- HRhS2 (Pmn21), +2% biaxial strain in the (010) plane: HSE06+D3 longest Rh–neighbour distance in the first coordination sphere 2.416 Å, out-of-plane strain ε$_{⊥}$ for the (010) orientation -2.212 %
- orthorhombic In1 Mg3 Ni2 Rh2 (Fmmm), -3% biaxial strain in the (100) plane: r2SCAN meta-GGA longest Rh–neighbour distance in the first coordination sphere 2.661 Å, out-of-plane strain ε$_{⊥}$ for the (100) orientation 3.564 %